Within r2SCAN+rVV10, a neutral Pb atom on Si's site in H-terminated Si(001)-(2×1) under −1.5% in-plane strain (cell cross-section 2.29 nm² parallel to the surface) is found to have a mean length of the Pb atom's bonds to the host (in the top atomic layer) of 2.63 Å, a mean length of the Pb atom's bonds to the host (in the second atomic layer) of 2.60 Å, a mean length of the Pb atom's bonds to the host (in the third atomic layer (between the dimer rows)) of 2.58 Å, a mean length of the Pb atom's bonds to the host (in the third atomic layer (under a dimer row)) of 2.58 Å, a mean length of the Pb atom's bonds to the host (in the fourth atomic layer (between the dimer rows)) of 2.58 Å and a mean length of the Pb atom's bonds to the host (in the fourth atomic layer (under a dimer row)) of 2.54 Å.